Calculated properties

Within TM, CuAg2Al (I4/mmm) is found to have a density of states within about 0.2 eV of the Fermi energy of 0.288 states/eV per atom.
CoSi (Pnma) was studied in SCAN, where its density of states within about 0.2 eV of the Fermi energy equals 0.495 states/eV per atom.
Within LDA, CoCuIn3 (P3m1) (+1% biaxial strain in the (11-20) plane) is found to have a density of states within about 0.2 eV of the Fermi energy of 0.389 states/eV per atom.
NiMgGe (P4/nmm) (on the lattice of NiAlGe) was studied in PBEsol, where its density of states within about 0.2 eV of the Fermi energy equals 0.498 states/eV per atom, its ħω_p (directional average) equals 6.055 eV, its ωp (basal plane) equals 6.507 eV, its Drude plasma frequency for light polarized along c equals 5.029 eV, its directionally averaged resistivity–mean free path product equals 8.791 10⁻¹⁶ Ω m² and its in-plane ρ0 × λ (⊥ c) equals 7.642 10⁻¹⁶ Ω m².
Within HSE06, TiVRu₂Si₄ (P4/mmm) (on the lattice of TiVNi2Si4) is found to have a density of states within about 0.2 eV of the Fermi energy of 0.386 states/eV per atom, a spin polarization P close to the Fermi level of -8.53 % and a largest local magnetic moment (spin contribution) of 1.635 Bohr magnetons.
Within r²SCAN, TiPdPtGa (F-43m) is found to have a density of states within about 0.2 eV of the Fermi energy of 0.728 states/eV per atom and an average electron speed at the Fermi level of 3.386 10⁵ m/s.
Within SG4, CoSn₂ (I4/mcm) (-1.5% uniaxial strain along [110]) is found to have a density of states within about 0.2 eV of the Fermi energy of 0.485 states/eV per atom, a strain energy per atom of 2.655 meV/atom and a uniaxial stress σ (positive in tension) of -3.059 GPa.
Ca₃AlN (Pm-3m) (on the lattice of Ca3GaN) was studied in LDA, where its density of states within about 0.2 eV of the Fermi energy equals 0.762 states/eV per atom.